Simulation summary

ordered Nb₁.₅Ta₁.₅Al in No. 25
functional: PET-MAD-S 1.6 (machine-learned potential)
lowest ω_opt(Γ) (< 0 if imaginary): 82.62 cm^-1